double perovskite LiLa<sub>2</sub>MoO<sub>6</sub> by DFT-HSE06 → energy of formation -2.85 eV per atom
orthorhombic RbSrI<sub>3</sub> in Cmcm, No. 63 by DFT-r2SCAN → density 3.99 g/cm³, energy above competing phases -7 meV/atom, cohesive energy 3.15 eV/atom
trigonal Mg<sub>3</sub>O(OH)<sub>4</sub> in P-3m1, No. 164 by rev-vdW-DF2 → volume 8.4 Å³ per atom
cubic Li<sub>2</sub>CuAl in F-43m, No. 216 by the RPA on the bulk modulus (on r2SCAN's orbitals) → bulk modulus by the RPA 55.1 GPa
orthorhombic Er<sub>3</sub>Ag<sub>2</sub>Ga<sub>9</sub> in Immm, No. 71 by DFT-r2SCAN → shear modulus 35.2 GPa, Young's modulus 93 GPa
ScCrTeO6 in P321 by DFT-HSE06 (remark: the magnetic order is undecided) → net moment 0.11 μB per atom
hexagonal Al<sub>3</sub>BC in P6<sub>3</sub>/mmc, No. 194, (10-10) face by DFT-r2SCAN → surface energy 1.78 J/m²
orthorhombic TaMoO<sub>4</sub> in Cmmm, No. 65 by DFT-r2SCAN → theoretical band gap 0.10 eV